isolated Al adatom on monolayer WS₂ under 3% biaxial tensile strain / HSE06//r²SCAN+rVV10 (remark: the same calculation in r2SCAN+rVV10 missed its lab check on barriers; the program warned about an electronic state; may depend on the cell and k-mesh) / hopping barrier along the easiest diffusion direction 0.271 eV
In-Ga-O in the amorphous phase (In:Ga at. ratio 2:1), O atom (bonded to 3 In and 1 Ga at 1.96 to 2.28 Å), defect-free, quenched sample 4 / LAK on r²SCAN geometries (remark: such values missed their lab check; a learned potential made the glass) / ¹⁷O quadrupole coupling constant (C_Q) -2.12 MHz
hydroxylated anatase TiO₂(001), OH_t density = 4.7 nm⁻² (t = terminal), reaction O-Ti(OiPr)3* → O-TiH(OiPr)2* + Me2C=O (β-hydride elimination; following O-H* + Ti(OiPr)4 → O-Ti(OiPr)3* + iPrOH; the grafted Ti is bonded to one O and one OH of the surface), 1.28 nm² cell / r²SCAN+rVV10 / ZPE(separated products) − ZPE(initial state) -0.23 eV
(2×1)-reconstructed Si(100) carrying one F on every dimer atom, etch step (*Si)2SiF2 + Cl(g) → (*Si)SiClF2 + *Si• (Cl• breaking the Si-Si back bond; once the site has reacted with 1 F2), 1.18 nm² cell / r²SCAN+rVV10 (remark: the path was followed in a higher electronic state; without the halogen atom's spin-orbit coupling) / ΔE_ZPE for the reaction, from isolated reactants to product 0.03 eV
P monomer on Al(100) / r²SCAN+rVV10 / nearest-neighbour distance to Al at the preferred adsorption site 2.47 Å / vertical distance above the outermost atom of the clean surface, at the minimum-energy site 1.42 Å / magnitude of the Hirshfeld atomic spin population N↑ − N↓ of the adatom at the minimum-energy site 0.00 Bohr magnetons
In-Ga-O in the amorphous phase (In:Ga at. ratio 1:2), O atom (bonded to 1 In and 2 Ga; 2.94 Å from the defect) at an O vacancy holding one H (charge -1; as H on metal; the missing O was bonded to 2 In and 1 Ga; nearest metals In at 1.6 Å, Ga at 1.8 Å, In at 2.5 Å, Ga at 3.1 Å and Ga at 3.3 Å) / r2SCAN (remark: not checked against measurements; a learned potential made the glass; metals trap two of the electrons, and in HSE06 such forms are almost never as stable as charge +1; without the cell's charged background, about 0.2 eV higher per unit of positive charge; with the core hole its sign may differ) / O 1s XPS binding energy shift (initial-state approximation) referenced to the mean of all O sites in the defect-free film -0.14 eV / O 1s binding energy shift in the initial-state approximation, relative to the same atom without the defect 0.01 eV
(0001) surface of β-Si₃N₄ covered with NH₂ (6.0 nm⁻²) and NH (6.0 nm⁻²), reaction N-SiBr3* + NH3 → N-SiBr2(NH2)* + HBr (co-reactant's ligand exchange; following N-H* + SiBr4 → N-SiBr3* + HBr; the grafted Si is bonded to one NH of the surface), 1.50 nm² cell / HSE06-D3(BJ)//r²SCAN+rVV10 with a CCSD(T) cluster correction (remark: r2SCAN+rVV10 missed its lab check on barriers) / E(TS) − E(adsorbed reactants) 0.54 eV / E_TS relative to the separated reactants 0.21 eV / reverse activation barrier from an intermediate 0.38 eV / overall barrier E_b (biggest climb from any state to a downstream state, up to and including desorption) 0.60 eV
Ni3Si (Pm-3m), interstitial Ta / RPBE on r²SCAN geometries (remark: not checked against measurements; a lower, disordered structure isn't counted; it pushes an atom of Ni off its site) / solution energy of Ta relative to bulk Ta 3.44 eV
F₂Mg (#136), rutile-type structure, in shear on (110) along [001], other stresses relaxed / PBEsol (remark: the same calculation in r2SCAN missed its lab check) / ideal shear strength (first maximum of the true stress) 9.82 GPa
Zr at the coincidence interface of Ir(111) with O-terminated α-quartz SiO2(0001), most stable interstitial site, one solute atom per 0.83 nm², matched at 13:4 surface cells, rotated by 13.9°, SiO2 strained by -0.4% and -0.4% / r2SCAN (remark: not checked against measurements; an idealized interface, with no sites tried inside the SiO2; the partner has distorted; may depend strongly on the coverage) / impurity segregation energy with respect to the substitutional position in bulk Ir (negative = attractive) -4.18 eV
Al₂Pt (#225), platinum-site potassium / r2SCAN / net Bader charge of potassium 0.64 e / local magnetic moment on K 0 Bohr magnetons / defect relaxation volume 33.6 Å3 / nearest K–Al separation 3.18 Å
α-cristobalite SiO2(101) with 4.9 single silanols per nm², reaction O-Ti(C5H5)(NMe2)2* + H2O → O-Ti(C5H5)(NMe2)(OH)* + HNMe2 (co-reactant's ligand exchange; following O-H* + TiCp(NMe2)3 → O-Ti(C5H5)(NMe2)2* + HNMe2; the grafted Ti is bonded to one O of the surface), 1.63 nm² cell / transition-state theory on HSE06-D3(BJ)//r²SCAN+rVV10 (remark: r2SCAN+rVV10 missed its lab check on barriers; a higher saddle may lie on the way; a lower path may exist) / log10(k/s⁻¹) from the adsorbed state at 300 °C 4.8 / log10(k/s⁻¹) from the adsorbed state at 400 °C 6.0